Simulation summary

compound	space group	case	functional	remark	result
amorphous Si42C10O64 cell representing H-free SiOC with 9 at.% C	-	reaction Si-O + HBr → Si-Br + H-O of one molecule with one Si-O bond, scission of one 1.65 Å bond chosen for its low-lying transition state, with 3 O and 1 C around the attacked silicon and 2 Si subtending 92° at the leaving oxygen	r2SCAN+rVV10	the glass is a bond-switching model	zero-point energy correction to the pre-reaction complex energy (relative to the free gas and the empty glass) 0.04 eV; ZPE correction to the reaction energy (from the gas-phase molecule and pristine glass) 0.14 eV
gaseous Mo(HCOO)Br3	-	-	PW6B95-D3(BJ)//ωB97X-D3(BJ)	the singlet is spin-contaminated, so the true gap may be twice this	S–T gap (E_singlet − E_triplet) 33.2 kJ mol⁻¹
La2Si2O7 in the amorphous state	-	reaction Si-O + NH3 → Si-NH2 + H-O of one molecule with one Si-O bond, at one 1.62 Å bond of the attacked SiO4 unit, selected for low transition-state energy, the leaving O bound to 1 Si and 2 La at 85° and 125° from the bond	r2SCAN on r2SCAN+rVV10 geometries	not checked against measurements; a learned potential made the glass; other bonds change too; the search is unsure in glasses with a metal	ΔE(free molecule + empty glass → pre-reaction complex) -0.84 eV
silicon-doped GaAlAs2 (P-4m2) containing 3.4×10²⁰ cm⁻³ of substitutional Si_As (1.56% of that sublattice)	-	non-SOC calculation, ordered alloy host at its undoped r2SCAN lattice constants, periodic neutral impurity array	LAK on r2SCAN geometries	the same calculation in HSE06 missed its lab check	optical effective mass along c of the undoped host in the rigid-band approximation at the same hole concentration 0.482 m₀; optical effective mass perpendicular to the c axis of the undoped host in the rigid-band approximation at the same hole concentration 0.484 m₀
amorphous In-Zn oxide (In:Zn = 1:5)	-	O atom (bonded to 1 In and 3 Zn; 2.20 Å from the defect) at interstitial H (charge +1; as a hydroxyl; nearest metals In at 2.5 Å, Zn at 2.5 Å, Zn at 2.6 Å, Zn at 2.8 Å and Zn at 2.8 Å)	LAK on r2SCAN geometries	such values missed their lab check; a learned potential made the glass; includes a lasting rearrangement of the glass	C_Q(¹⁷O) -3.15 MHz
gaseous SnFBr3	-	name: tribromofluorotin	G0W0@ωB97X-D3(BJ)//ωB97X-D3(BJ)	not checked against measurements	BE of occupied level 8 (levels counted from the highest, degeneracies grouped) 24.7 eV; BE of occupied level 9 (levels counted from the highest, degeneracies grouped) 25.3 eV; BE of occupied level 10 (levels counted from the highest, degeneracies grouped) 35.8 eV
zinc-blende GaP	F-43m	C migration by the interstitial mechanism, path: the lowest for long-range travel, charge +2	DFT (PBEsol)	not checked against measurements	ΔP_min, lowest principal value of the transition-state elastic dipole tensor less the orientational average of the ground-state one (P > 0 for expansion) -4.1 eV; intermediate principal value of the saddle-point elastic dipole tensor relative to the orientation-averaged ground state (positive = expansive) 2.3 eV; largest principal value of the saddle-point elastic dipole tensor relative to the orientationally averaged ground-state dipole tensor (positive for lattice expansion) 8.5 eV
non-crystalline Ga-Zn oxide of metal composition Ga:Zn = 1:2	-	O atom (bonded to 1 Ga and 3 Zn; 3.77 Å from the defect) at interstitial H (charge +1; as a hydroxyl; nearest metals Zn at 2.5 Å, Ga at 2.5 Å, Zn at 2.6 Å, Zn at 2.9 Å and Zn at 3.1 Å)	LAK on r2SCAN geometries	such values missed their lab check; a learned potential made the glass	C_Q(¹⁷O) -2.22 MHz
the gas-phase ion-pair formation e⁻ + Se(NEt2)(OH) → Se(NEt2)⁺ + OH⁻ + e⁻	-	-	CCSD(T)//ωB97X-D3(BJ)	not checked against measurements	thermodynamic threshold (T = 0 K) 8.22 eV
α-cristobalite SiO2(101) with 2.4 OSiMe3 and 2.4 OH per nm²	-	band of the antisymmetric C-H stretch of CH3 bonded to Si (5 modes per cell) at the reacting site after the step O-H* + HfCl4 → O-HfCl3* + HCl, 1.6 nm² cell	DFT (PBEsol)	such values missed their lab check in r2SCAN+rVV10; one of several forms of this termination; the product may have lower forms	intensity-weighted centroid of the harmonic frequencies 3048 cm-1
a-InGaZnO (In:Ga:Zn = 1:4:1)	-	O atom (bonded to 3 Ga; 2.59 Å from the defect) at interstitial H (charge -1; as a hydroxyl; nearest metals Ga at 2.4 Å, In at 2.7 Å, Ga at 3.0 Å, Ga at 3.3 Å and Ga at 3.4 Å)	DFT (r2SCAN)	such values missed their lab check; a learned potential made the glass; metals trap two of the electrons, and in HSE06 such forms are almost never as stable as charge +1; includes a lasting rearrangement of the glass	C_Q(¹⁷O) 6.16 MHz; asymmetry parameter of the nuclear quadrupole interaction 0.76
a-InGaZnO (In:Ga:Zn = 1:1:2)	-	Zn atom (bonded to 3 O; 3.65 Å from the defect) at interstitial H (charge +1; as a hydroxyl; nearest metals Zn at 2.4 Å, Zn at 2.6 Å, Ga at 2.6 Å, In at 2.8 Å and Ga at 2.8 Å)	DFT (r2SCAN)	such values missed their lab check; a learned potential made the glass	⁶⁷Zn NQCC (C_Q) 53.5 MHz; asymmetry parameter of the nuclear quadrupole interaction 0.13